Calculated properties

tetragonal Sn2VTa5 (P-4m2, No. 115), niobium substituting for vanadium, 1 in 4
functional: DFT (r2SCAN)
electronic DOS in a window of about ±0.4 eV centered on the Fermi energy: 0.990 states/eV per atom